Calculated properties

* NO adsorbed on Si(100)-(2×1) with one NH₂ and one H per dimer, all NH₂ on the same side of the row, coverage 0.85 per nm², reacted: its N on 2 Si, inserted into a surface bond, and in the surface 1 Si-Si bond opened: r2SCAN+rVV10 (remark: not checked against measurements; other products may be lower) reaction energy for chemisorption from the gas, with reaction at the surface (negative = exothermic) -1.85 eV
* silicon monovacancy near the interface of SiO₂ with the (111) face of silicon, 1.9 Å inside the Si as measured from interface 1, site with 4 bonds to Si, EF = 0 (VBM of Si), relative to elemental Si: r2SCAN (remark: one site in one model; the carrier is trapped on other atoms nearby; not checked against measurements) formation energy (q = -2) 4.74 eV
* SiF₃–OSi(OH)₃ + H₃O⁺(aq) (Si–O acid hydrolysis, SiO₂ cluster model), 1 M etchant, 6 more waters treated explicitly, associative channel: ωB97M-V/SMD//B3LYP-D4 (remark: this method missed its lab check; probably too high, as the hydronium must stay beside the bond) ΔEel(separated reactants → reactant complex) -51.5 kJ/mol, ΔEel (separated reactants → INT1 adduct) -65.1 kJ/mol, electronic energy of the second transition state (hydrogen transfer) with respect to the isolated reactants -23.2 kJ/mol, electronic energy of the adduct intermediate IM2 with respect to the separated reactants -33.5 kJ/mol, TS3 electronic energy (Si-O bond breaks, vs. free reactants) -27.1 kJ/mol, electronic energy of the product complex relative to the isolated reactants -47.7 kJ/mol
* gaseous WClBr2, name: dibromochlorotungsten: binary-encounter-Bethe (BEB) theory on G0W0 levels//ωB97X-D3(BJ) (remark: not checked against measurements) maximum total EI cross section 17.4 Å², electron ionization (EI) cross-section peak energy 63 eV
* amorphous Ga₂O₃, Ga atom (neighbours O at 1.86, 1.96, 1.98 and 2.14 Å; H at 1.62 Å; nearest metal Ga at 3.07 Å; 1.62 Å from the defect) at interstitial H (charge -1; as H on metal; nearest metals Ga at 1.6 Å, Ga at 1.9 Å, Ga at 2.9 Å, Ga at 3.0 Å and Ga at 3.4 Å): r2SCAN (remark: such values missed their lab check; a learned potential made the glass; usually not the lowest form at this charge; includes a lasting rearrangement of the glass) nuclear quadrupole coupling constant C_Q of ⁷¹Ga -31.3 MHz, quadrupolar asymmetry 0.79
* clean aluminum (111) surface, ordered monolayer of the phosphonic acid C6H6F9O3P (R-PO(OH)2 → RPO3H* + ½ H2, R = 1H,1H,2H,2H-perfluorohexyl), 2.42 molecules/nm², 1 per cell: BEEF-vdW on rev-vdW-DF2 geometries (remark: not checked against measurements; a thicker slab binds a little more weakly) SAM formation energy per molecule vs the unfunctionalized surface and gas-phase precursor (negative if exothermic) -2.71 eV
* hydroxylated α-Al2O3(1-102), with 4.1 terminal OH and 4.1 bridging OH per nm², surface Al atom (bonded to 5 O, and to Cl of the adsorbate; 1.6 Å below the adsorbate-free surface's top heavy atom) beside reacted SiMe3Cl (split into C3H9Si (on O) and Cl (on Al)), coverage 0.82 per nm²: r2SCAN ΔSCF on r2SCAN+rVV10 geometries (remark: its lab check passed, but had no case like this; its calibration, in a metal, may not carry over; other products may be lower) Al 2p3/2 binding energy (referenced to the vacuum level of the adsorbate-free surface, calibrated to one measured line) 79.21 eV
* amorphous GaZnO_x (Ga/Zn = 5/1), O atom (bonded to 2 Ga and 1 Zn at 1.81 to 2.03 Å), undefected host, quenched structure no. 6: r2SCAN with semicore states (remark: such values missed their lab check; a learned potential made the glass; the sign means little, as η is near 1) ¹⁷O quadrupole coupling constant (C_Q) -5.03 MHz
* (001)-oriented monoclinic HfO₂ after surface hydroxylation (7.6 × 10¹⁴ OH/cm² in bridging sites), Hf atom (bonded to 3 N and 2 C, and to 2 O of the surface) of intact adsorbed HfCp(NMe2)3, adsorbed at an areal density of 0.95/nm²: r2SCAN+rVV10 (remark: partly dissociated, with a bond stretched by over 18%; at best metastable, as a reacted form is lower) smallest bond length d(Hf–N) 2.04 Å, maximum Hf–N bond length 2.25 Å, smallest bond length d(Hf–C) 2.55 Å, maximum Hf–C bond length 2.73 Å, minimum adsorbate–substrate bond length d(Hf–O) 2.20 Å, longest Hf–O(surf) bond length 2.41 Å
* Cl interstitial in amorphous In-Zn-O (In:Zn = 1:1): HISS (remark: a learned potential made the glass; not checked against measurements; a lower hop is often missed; one hop doesn't show how mobile it is) σ(Em,min) over sites, Cl single hop, q = -1 0.76 eV
* Co (space group Fm-3m, No. 225), kink in the A-type step on the (111) surface, non-reconstructed (9 7 13) vicinal model, 6.1 Å between kinks, 8.2 Å terraces, Co site with CN = 7 for r_cut = 2.94 Å: PBEsol atomic shift from the bulk-truncated position perpendicular to the vicinal plane (positive toward the vacuum) -0.12 Å, average bond length change relative to bulk -2.1 %, centre of the occupied d band (εd − EF) -2.04 eV, on-site magnetic moment m 1.82 μB
* a-InGaZnO (In:Ga:Zn = 4:2:3), Ga atom (bonded to 4 O; to 5 O without the defect; 3.14 Å from the defect) at interstitial H (charge -1; as H on metal; nearest metals Zn at 1.6 Å, In at 2.0 Å, Zn at 2.7 Å, Zn at 2.8 Å and Zn at 3.1 Å): r2SCAN (remark: such values missed their lab check; a learned potential made the glass; usually not the lowest form at this charge; includes a lasting rearrangement of the glass) nuclear quadrupole coupling constant C_Q of ⁷¹Ga 20.9 MHz, quadrupolar asymmetry 0.12
* 3C-SiC, Mn_Si, 3C polytype, charge +1, spin 1, about Td symmetry, nucleus: Mn with 4 C at 1.92 Å, part of the defect and with the most spin: r2SCAN on HSE06 geometries (remark: may be spin-contaminated) spin density integrated over the atom's Voronoi cell 2.335 electrons
* six-coordinate site of α-AlF₃(01-12), reaction AlI3* → Al vacancy + AlI3(g) at a top Al atom (originally bonded to 6 F), surface unit cell of 1.92 nm²: ωB97M-V//r2SCAN+rVV10 (remark: not checked against measurements; a state may be metastable) energy to desorb the etch product 2.82 eV
* an O vacancy near the interface of orthorhombic Hf0.5Zr0.5O2(100) on amorphous SiO2, 3.0 Å into the orthorhombic Hf0.5Zr0.5O2 from interface 1, total charge +2, reaction: H in the O vacancy + H on a nearby anion → the vacancy + H2: r2SCAN (remark: one path at one site in one model; the reactants have a lower arrangement; not checked against measurements) forward barrier height 0.48 eV, energy of the final state relative to the initial state 0.11 eV
* zinc indium gallium oxide (ZnInGaO₄) (space group R3m, No. 160), Sb_In, ordered host, 1×10²⁰ defects per cm³ in charge state +2, excluding free-carrier scattering: HSE06 (partly with r2SCAN force constants) + T-matrix and Boltzmann transport (remark: the same calculation in r2SCAN missed its lab check on dopants that give free carriers; the defect's scattering is probably a little low; the real, disordered material conducts heat much less well) phonon thermal conductivity parallel to the c-axis at T = 300 K 16.3 W m-1 K-1